Calculated properties

underdense amorphous InGaZnO4 of density 4.75 g/cm³, Ga atom (bonded to 3 O; to 4 O without the defect; 2.47 Å from the defect) at an O vacancy (charge +2; the missing O was bonded to 1 Ga and 2 Zn; nearest metals Ga at 2.5 Å, Zn at 2.8 Å, Zn at 2.9 Å, In at 3.0 Å and Ga at 3.7 Å) by HSE06 on r2SCAN geometries (remark: such values missed their lab check; a learned potential made the glass) → ⁷¹Ga NMR quadrupolar coupling parameter C_Q 59.5 MHz
amorphous mixed oxide of indium, gallium and zinc in the atomic proportions 1:3:2, Ga atom (bonded to 4 O at 1.81 to 1.85 Å), melt-quench model no. 7, without defects by LAK on r2SCAN geometries (remark: such values missed their lab check; a learned potential made the glass; the sign means little, as η is near 1) → ⁷¹Ga NMR quadrupolar coupling parameter C_Q -8.1 MHz
glassy Ga2O3, Ga atom (bonded to 4 O; 3.90 Å from the defect) at interstitial H (charge -1; as a hydroxyl; nearest metals Ga at 2.4 Å, Ga at 2.5 Å, Ga at 2.5 Å, Ga at 2.6 Å and Ga at 2.9 Å) by HSE06 on r2SCAN geometries (remark: such values missed their lab check; a learned potential made the glass; metals trap two of the electrons, and in HSE06 such forms are almost never as stable as charge +1) → ⁷¹Ga NMR quadrupolar coupling parameter C_Q 33.5 MHz